ωB97M-V/SMD//B3LYP-D4 run on second transition state in the aqueous cleavage of the Si-O bond of Si(OH)2-O in the ring Si(OH)2O(SiH2O) (a cluster model of strained SiO2) by H3PO4 with H3O⁺, 3 further explicit waters, etchant at 1 mol/L, its parts already together, associative path; at this point: Si-O breaks and H transfer finished: Wiberg index of the scissile Si–O bond to the leaving group = 0.39, IAO charge on the central Si atom = 1.89 e, IAO charge on the leaving O = -0.92 e
ωB97M-V/SMD//B3LYP-D4 run on first reaction intermediate formed when H₃PO₄ breaks the Si-O bond of SiF₃-OSi(OH)₃ (a model cluster for SiO₂) in water, 6 further explicit waters, etchant at 1 mol/L, associative path; at this point: adduct finished: Wiberg index of the scissile Si–O bond to the leaving group = 0.70, IAO charge on the central Si atom = 2.02 e, IAO charge on the leaving O = -1.03 e
ωB97M-V/SMD//B3LYP-D4 run on the third intermediate in the aqueous cleavage of the Si-O bond of Si-OH at a corner of the cube Si8O12, whose other corners bear H (a cluster model of SiO2) by water, 3 further explicit waters, in pure water, associative path; at this point: adduct finished: Wiberg index of the scissile Si–O bond to the leaving group = 0.37, IAO charge on the central Si atom = 1.89 e, IAO charge on the leaving O = -0.71 e
ωB97M-V/SMD//B3LYP-D4 run on the second intermediate in the aqueous cleavage of the Si-O bond of Si(OSiH3)2(OCH3)-OSiH3 (a cluster model of SiO2) by H3PO4, 3 further explicit waters, etchant at 1 mol/L, associative path; at this point: adduct finished: Wiberg index of the scissile Si–O bond to the leaving group = 0.68, IAO charge on the central Si atom = 1.87 e, IAO charge on the leaving O = -1.00 e
ωB97M-V/SMD//B3LYP-D4 run on third transition state in the aqueous cleavage of the Si-O bond of SiF3-OZr(OH)3 (a cluster model of a silicate of Zr) by water, 3 further explicit waters, in pure water, associative path; at this point: Si-O forms finished: Wiberg index of the scissile Si–O bond to the leaving group = 0.53, IAO charge on the central Si atom = 2.01 e, IAO charge on the leaving O = -0.83 e, Si-O Wiberg bond order (forming bond) = 0.05